First-principles data

[r2SCAN] melt-quenched amorphous InGaZnO4 (quench rate 3 K/ps), O atom (bonded to 2 In, 1 Ga and 1 Zn; 2.56 Å from the defect) at interstitial H (charge -1; as H on metal; nearest metals Ga at 1.7 Å, Zn at 1.8 Å, Ga at 2.5 Å, In at 2.9 Å and In at 3.2 Å) (remark: not checked against measurements; a learned potential made the glass; usually not the lowest form at this charge; without the cell's charged background, about 0.2 eV higher per unit of positive charge; with the core hole its sign may differ): O 1s XPS binding energy shift (initial-state approximation) referenced to the mean of all O sites in the defect-free film = -0.17 eV, defect-induced initial-state shift in the O 1s binding energy of the same atom = -0.08 eV
[r2SCAN] amorphous mixed oxide of indium, gallium and zinc in the atomic proportions 4:2:3, O atom (bonded to 1 In and 2 Zn; 3.00 Å from the defect) at interstitial H (charge -1; as a hydroxyl; nearest metals In at 2.6 Å, In at 2.7 Å, In at 3.0 Å, Zn at 3.0 Å and In at 3.2 Å) (remark: not checked against measurements; a learned potential made the glass; metals trap two of the electrons, and in HSE06 such forms are almost never as stable as charge +1; without the cell's charged background, about 0.2 eV higher per unit of positive charge; with the core hole its sign may differ): O 1s XPS binding energy shift (initial-state approximation) referenced to the mean of all O sites in the defect-free film = -0.54 eV, defect-induced initial-state shift in the O 1s binding energy of the same atom = -0.34 eV